{"compound": "amorphous phase of In-Ga-Zn-O with 1:3:2 cation stoichiometry", "system": "In atom (bonded to 4 O at 2.01 to 2.08 Å), defect-free, quenched sample 7", "method": "r²SCAN with semicore states", "remark": "such values missed their lab check, which had only other elements; a learned potential made the glass", "quadrupole coupling C_Q of ¹¹⁵In [MHz]": -229}
{"compound": "amorphous phase of In-Ga-Zn-O with 3:2:1 cation stoichiometry", "system": "O atom (bonded to 3 In and 1 Ga; 3.84 Å from the defect) at interstitial H (charge +1; as a hydroxyl; nearest metals Ga at 2.4 Å, In at 2.6 Å, In at 2.9 Å, In at 2.9 Å and In at 3.1 Å)", "method": "HSE06 on r²SCAN geometries", "remark": "such values missed their lab check; a learned potential made the glass; includes a lasting rearrangement of the glass", "quadrupole coupling C_Q of ¹⁷O [MHz]": 3.64}
{"compound": "Ga-O bond scission by aqueous OH⁻ in Ga(OH)₂(H₂O)-OSi(OH)₃ (a model cluster for Ga silicate)", "system": "3 further explicit waters, etchant at 1 mol/L, hydrolysis", "method": "r²SCAN-D4/SMD//B3LYP-D4", "remark": "this method missed its lab check; the change with temperature is unreliable; the metal has fewer neighbors than in many solids, so may react far more easily than its film; the metal may hold too few waters; ωB97M-V's barriers on metals are below measured ones; forms with a further bridge, which can be much lower, were left out", "log10 of the Eyring rate per bond in s⁻¹ (80 °C, 1 mol/L of etchant)": 5.5}
{"compound": "a-SiBCN (8 at.% H, Si₂₈B₂₄N₅₄C₈H₁₀ supercell)", "system": "one Ar atom, at one cell's lowest site, centred 3.13 Å from the nearest atom of the undisturbed glass, closest contact Ar to H 3.15 Å", "method": "PBE0-D3(BJ) on r²SCAN+rVV10 geometries", "remark": "not checked against measurements; the glass is a bond-switching model; bonds of the glass change; counted from a lower form of the glass", "solution energy (from the free gas, negative if bound) [eV]": -0.24}
{"compound": "clean Si0.75Ge0.25(001)-2×1", "system": "band of the Si-H stretch of SiH bonded to Ge and two Si (one mode per cell) at the reacting site after the step SiH4(g) → SiH3* + H* (at the two atoms of one dimer (bare Si and bare Si)), 2.4 nm² cell", "method": "PBEsol", "remark": "the product may have lower forms", "harmonic wavenumber [cm-1]": 2086}
{"compound": "underdense amorphous InGaZnO₄ of density 5.53 g/cm³", "system": "O atom (bonded to 2 In and 1 Zn; 3.58 Å from the defect) at interstitial H (charge -1; as a hydroxyl; nearest metals In at 2.6 Å, Ga at 2.6 Å, Ga at 3.1 Å, In at 3.3 Å and Ga at 3.4 Å)", "method": "LAK on r²SCAN geometries", "remark": "such values missed their lab check; a learned potential made the glass; metals trap two of the electrons, and in HSE06 such forms are almost never as stable as charge +1", "quadrupole coupling C_Q of ¹⁷O [MHz]": 4.64}
{"compound": "reaction SiCl₂(CO)(g) → SiCl(CO)(g) + Cl(g)", "method": "PBE0-D3(BJ)//ωB97X-D3(BJ)", "remark": "not checked against measurements", "bond dissociation energy at 0 K [eV]": 3.57}
{"compound": "gas-phase ligand exchange Co(acac)2 + BH3 → CoH(acac) + BH2OC(CH3)(CHC(CH3)(O))", "system": "acac: acetylacetonate", "method": "PW6B95-D3(BJ)//ωB97X-D3(BJ)", "remark": "not checked against measurements", "reaction enthalpy at 298 K [kJ/mol]": 8.4}
{"compound": "GdScO₃ with the perovskite structure", "system": "(001) film at +1% biaxial strain, space group P21/m", "method": "r²SCAN+rVV10", "remark": "not checked against measurements", "mean bond length of Gd [Å]": 2.361, "shortest bond of Gd [Å]": 2.250, "effective coordination number of Gd": 5.9, "largest displacement of Gd from its ideal site [Å]": 0.37, "mean bond length of Sc [Å]": 2.102, "shortest bond of Sc [Å]": 2.068}
{"compound": "elementary step cyclo[CH(SiH₂)CHCHCHCH]_ads → cyclo[CH(SiH)CHCHCHCH]_ads + H_ads at the Si-terminated NbSi₂(101̄2) surface", "method": "optB88-vdW//rev-vdW-DF2", "remark": "not checked against measurements", "reaction energy (each species adsorbed separately) [eV]": 0.08}
{"compound": "BaNi₂P₄", "space_group": "Immm, no. 71", "system": "r2SCAN structure, axes a < b < c", "method": "PBEsol + Boltzmann transport with a constant relaxation time", "remark": "the same calculation in r2SCAN missed its lab check on Hall coefficients for a constant mean free path", "ordinary weak-field Hall coefficient at 295 K (negative if electron-like) (field along a) [×10⁻¹⁰ m³/C]": 2.31, "ordinary weak-field Hall coefficient at 295 K (negative if electron-like) (field along b) [×10⁻¹⁰ m³/C]": 6.01, "ordinary weak-field Hall coefficient at 295 K (negative if electron-like) (field along c) [×10⁻¹⁰ m³/C]": 1.30, "ordinary weak-field Hall coefficient at 295 K (negative if electron-like) (averaged over directions) [×10⁻¹⁰ m³/C]": 3.21}
{"compound": "Si(111), with one H on each top Si atom", "system": "etch step (*Si)GeHCl2 + HCl(g) → *SiH + GeHCl3(g) (HCl breaking the last Ge-Si back bond), 1.15 nm² cell", "method": "r²SCAN+rVV10", "remark": "its k-points omit Γ, so the gap may be too wide", "lowest unoccupied level of the slab (after the step, with any gaseous product gone, relative to vacuum) [eV]": -3.62}
{"compound": "polar o-Hf₀.₅Zr₀.₅O₂ with 18.8% of the cations replaced by Er and 4.69% of the O sites left vacant as compensation", "system": "stress-free, one quasi-random Hf13Zr13Er6O61 cell, single domain, axis 1 the long one and 3 along the polarization as counted from fluorite", "method": "r²SCAN+rVV10", "remark": "the polar phase is strongly distorted; a more distorted form of the stress-free polar phase is lower; functionals disagree widely", "clamped-ion piezoelectric constant e33 [C/m²]": 0.44, "internal-strain part of the piezoelectric constant e33 [C/m²]": -1.05}
{"compound": "the aqueous equilibrium [Ta(C4H4O6)(OH)3(H2O)] ⇌ [Ta(C4H3O6)(OH)3]⁻ + H2O + H⁺", "system": "ligand, in any protonation state: L-tartrate", "method": "DLPNO-CCSD(T)/CBS//B3LYP-D4 plus ωB97M-V/SMD solvation with no outer waters and a literature proton hydration energy", "remark": "the same calculation in ωB97M-V/SMD missed its lab check; the method's mean absolute error on like measurements is 4.4 log units", "pKa at 25 °C": 0.3}
{"compound": "a 6-atom Al cluster on monolayer MoS2", "system": "lowest form found, unreacted with the surface", "method": "r²SCAN+rVV10", "remark": "this method missed its lab check; a larger cell may hold a lower, longer shape", "binding energy per atom against isolated adatoms (positive if bound) [eV]": 0.88, "energy to detach one atom as an isolated adatom [eV]": 1.71, "energy per atom relative to the bulk metal [eV]": 1.33, "binding energy per atom against free atoms (positive if bound) [eV]": 2.41, "energy to split into adsorbed clusters of 4 and 2 atoms [eV]": 2.32, "energy to split into adsorbed clusters of 3 and 3 atoms [eV]": 2.84}
{"compound": "one Bi atom on free-standing monolayer 1H-MoS2 with O in place of both S atoms of one column", "method": "HSE06+rVV10 on r²SCAN+rVV10 geometries", "remark": "not checked against measurements; assumes that the spin changes freely", "barrier to pass through the sheet from where it lands [eV]": 6.33}
{"compound": "interstitial H near the interface of HfO2 on In-terminated InP(001)", "system": "0.1 Å into the amorphous HfO2 from interface 2, the lower cation-terminated (001) face of InP against HfO2, bonded to 1 O at charge +1, bonded to 1 O at charge -1", "method": "TASK", "remark": "one site in one model; shallow levels aren't counted; includes a wider rearrangement of the stack; the H stays a proton, with its electrons on the stack's own atoms", "stable charge with the Fermi level at the VBM of InP [e]": 1, "stable charge with the Fermi level at the CBM of InP [e]": -1}
{"compound": "aqueous cleavage of the Ga-O bond of Ga(OH)2(H2O)-OSi(OH)3 (a cluster model of a silicate of Ga) by acid hydrolysis with H3O⁺", "system": "3 further explicit waters, etchant at 1 mol/L, hydrolysis", "method": "PBE0-D3(BJ)/SMD//B3LYP-D4", "remark": "this method missed its lab check; includes the metal's uptake of water; the metal may hold too few waters; forms with a further bridge, which can be much lower, were left out", "Gibbs energy of the reactant complex relative to the separated reactants (25 °C) [kJ/mol]": -15.0, "Gibbs energy of the transition state relative to the separated reactants (Ga-O breaks, 25 °C) [kJ/mol]": 18.9, "Gibbs energy of the product complex relative to the separated reactants (25 °C) [kJ/mol]": 1.7}
{"compound": "AlN(0001) with 0.75 ML NH₂ + 0.25 ML NH₃ on the surface Al atoms", "system": "reaction N-H* + HfCp2Cl2 → N-Hf(C5H5)Cl2* + CpH (with that N pulled off the surface, so that the unit has no bond to the surface; HfCp2Cl2 = dichlorobis(cyclopentadienyl)hafnium), 1.00 nm² cell, gas at 10 Pa", "method": "transition-state theory on HSE06-D3(BJ)//r²SCAN+rVV10", "remark": "r2SCAN+rVV10 missed its lab check on sticking probabilities; a higher saddle may lie on the way; a lower path may exist; the polar slab has an unscreened field; with estimated vibrations", "log10 of the rate constant of the reaction from the adsorbed state in s⁻¹ (250 °C)": -16.7}
{"compound": "a shorted capacitor of polar (Pca21) Hf0.5Zr0.5O2 (001) between Ti-ended TiN(111) electrodes", "system": "8 cation planes thick, ordered alloy, rock-salt TiN strained to fit the film, abrupt single-domain model, polarization counted from cubic fluorite, with Ti in place of all the outermost cations at its top interface, polarized away from the top interface", "method": "RPBE on r²SCAN+rVV10 geometries", "remark": "not checked against measurements; the film became distorted at an interface", "out-of-plane electric field in the film (negative if it opposes the polarization) [MV/cm]": -4.4}
{"compound": "neutral He atom interacting with a second neutral He atom in vacuum", "system": "lowest electronic state found, relative to the separate atoms", "method": "scalar-relativistic LDA", "remark": "the same calculation in r2SCAN missed its lab check on noble gases' repulsion below 80 eV", "interaction energy (0.6 Å apart) [eV]": 17.83, "interaction energy (0.7 Å apart) [eV]": 12.17, "interaction energy (0.8 Å apart) [eV]": 8.253, "interaction energy (0.9 Å apart) [eV]": 5.543, "interaction energy (1 Å apart) [eV]": 3.685, "interaction energy (1.1 Å apart) [eV]": 2.422}
{"compound": "aqueous cleavage of the Si-Si bond of SiH(OSiH3)2-SiH3 (a cluster model of silicon's native oxide) by F⁻", "system": "3 further explicit waters, etchant at 1 mol/L, associative path", "method": "PBE0-D3(BJ)/SMD//B3LYP-D4", "remark": "this method missed its lab check", "Gibbs energy of the fourth transition state relative to the separated reactants (H transfer, 25 °C) [kJ/mol]": 57.7, "Gibbs energy of the product complex relative to the separated reactants (25 °C) [kJ/mol]": -63.1}
{"compound": "SiO2", "space_group": "P3121", "system": "α-quartz structure, in biaxial tension in (0001), equal strains in the plane, free along its normal", "method": "r2SCAN", "volume change (at 6.2% biaxial strain) [%]": 11.0, "volume change (at 6.5% biaxial strain) [%]": 11.2, "volume change (at 7% biaxial strain) [%]": 11.4, "volume change (at 8% biaxial strain) [%]": 12.0, "volume change (at 10% biaxial strain) [%]": 13.0, "volume change (at 12% biaxial strain) [%]": 13.6}
{"compound": "bare Ru(0001) surface", "system": "C atom (in C6H14N; bonded to 3 H and C; one of 4 alike) of the adsorbed product of the step SiH3(NiPr2) → SiH3* + NiPr2*, coverage 0.99 per nm²", "method": "r²SCAN on r²SCAN+rVV10 geometries", "remark": "the product may have lower forms; a charge-transfer final state, so the main line may lie higher", "Bader charge of C (with the core hole, counting its charge) [e]": -1.09, "adsorbate's gain of Bader electrons with the core hole (which overstates the charge transfer)": 0.61}
{"compound": "gaseous ZnMe(StBu)", "system": "name: (tert-butanethiolato)(methyl)zinc", "method": "binary-encounter-Bethe (BEB) theory on Hartree-Fock orbitals with an ωB97M-V threshold", "remark": "not checked against measurements", "peak total electron-impact ionization cross section [Å²]": 20.1, "electron energy at the peak of the ionization cross section [eV]": 72}
{"compound": "amorphous GaZnO_x (Ga/Zn = 1/2)", "system": "O atom (neighbours Ga at 1.81 Å (which has 4 O), Zn at 1.91 Å (4 O), Zn at 1.93 Å (4 O); 2.6 Å from the defect) at interstitial H (charge -1; as H on metal; nearest metals Zn at 1.6 Å, Zn at 1.8 Å, Zn at 2.8 Å, Zn at 3.2 Å and Ga at 3.3 Å)", "method": "HSE06 ΔSCF on r²SCAN geometries", "remark": "not checked against measurements; a learned potential made the glass; usually not the lowest form at this charge; includes a lasting rearrangement of the glass; without the cell's charged background, about 0.2 eV higher per unit of positive charge", "core-level O 1s binding-energy shift (relative to its element's mean in the defect-free film) [eV]": 0.12}
{"compound": "gas-phase DEA reaction IrOI + e⁻ → IrI + O⁻", "method": "r²SCAN-D4//ωB97X-D3(BJ)", "remark": "not checked against measurements; a ground state's spin is unsure", "thermochemical threshold energy at 0 K [eV]": 3.79}
{"compound": "adsorbed H₂O on Si-terminated NiSi₂(111)", "method": "rev-vdW-DF2", "zero-point energy change on adsorption [eV]": 0.07, "net Bader charge on the adsorbate [e]": -0.02, "work function change on adsorption (one adsorbate per 1.15 nm²) [eV]": -0.45, "highest harmonic wavenumber of the adsorbate [cm-1]": 3535}
{"compound": "loss of one Cl atom from adsorbed Al(CH₃)Cl to the Al/Rh-terminated RhAl(110) surface, leaving Al(CH₃)* and Cl*", "method": "rev-vdW-DF2", "Al-Cl distance in the transition state (breaking bond) [Å]": 2.71, "magnitude of the transition state's imaginary frequency (rigid slab) [cm-1]": 74, "net Bader charge on the adsorbate in the transition state [e]": 0.40, "zero-point correction to the forward barrier [eV]": -0.01}
{"compound": "gas-phase reaction SiH3Cl + HF → SiH3F + HCl", "method": "PBE0-D3(BJ)", "remark": "not checked against measurements; the barrier from the reactants' complex may be much higher", "activation enthalpy at 298 K (one step, from separated reactants) [kJ/mol]": 99.0, "activation entropy at 298 K and 1 bar (one step, from separated reactants) [J/(mol K)]": -124}
{"compound": "the gas-phase reaction Al(CH3CH(CH2)CH3)2Br → Al(CH3CH(CH2)CH3)(CH3)Br + CH3CHCH2", "method": "r²SCAN+rVV10//PBE0-D3(BJ)", "remark": "the same calculation in ωB97M-V missed its lab check on main-group barriers", "activation enthalpy at 298 K (one step) [kJ/mol]": 125.5}
{"compound": "the reaction MoO(H2O)(NH)* → MoO(NH)* + H2O* on Mo/N-terminated β-Mo2N(001)", "method": "RPBE//rev-vdW-DF2", "activation barrier from the adsorbed reactant [eV]": 0.45}